compound	case	theory	remark	E(+3/+2) − E_V, with E_V of amorphous ZrO2 [eV]
V_O + H near the interface of a-ZrO2 on a-Al2O3	within non-crystalline Al2O3, 1.9 Å from interface no. 1	TASK	one site in one model; a metastable level in HSE06; the passivant doesn't stay bonded at the defect; includes a wider rearrangement of the stack; the same calculation in HSE06 missed its lab check	4.05